Calculated properties

Crystal  Space group  Case  expt.  Method  Remark  m$_e$* [m_0]
YGaN2  P3m1  on the lattice of InGaN2  -  rSCAN  -  0.19
In$_2$Ga$_3$YN$_6$  P3m1, trigonal  -  -  DFT-PBEsol  -  0.11
ordered Mg$_{0.5}$Zn$_{0.5}$I$_2$  P2/m, monoclinic  -  -  DFT (LDA)  -  0.47
low-temperature Li$_3$AsO$_4$  -  -  -  DFT-PBEsol  -  0.60
ordered MoS$_{1.5}$Te$_{0.5}$  Imm2, orthorhombic  P = 6 GPa  -  vdW-DF-cx  doubtful: the gap is so narrow that the bands may be inverted  0.55
ordered CdSe$_{0.25}$Te$_{0.75}$  Pmm2, orthorhombic  ε$_{biax}$ = -3% in the (100) plane  -  DFT-PBEsol  -  0.06
GaAlO$_3$  Cm, monoclinic  uniaxial strain ∥ [100]: +1.5%  -  GLLB-SC  -  0.37
tetragonal Ruddlesden-Popper Sr$_3$Hf$_2$O$_7$  -  P = 4.5 GPa  -  DFT-PBEsol  -  0.48
spinel Si$_3$N$_4$  -  ε$_{biax}$ = +1.6% in the (110) plane  Si3N4 (amorphous): electron mass = 0.5 m_e (film, approximate value)  BLYP  -  0.39
RbAg$_3$O$_2$  P$\bar{3}$m1, trigonal  -  -  r2SCAN+D3(BJ)  -  1.44
AlB3As4  P-43m  -4.5% biaxial strain in the (001) plane, other dimensions held  -  DFT-PBEsol  -  0.30
Y$_3$Sc$_2$InN$_6$  Cm, monoclinic  -  -  DFT-r2SCAN  -  0.29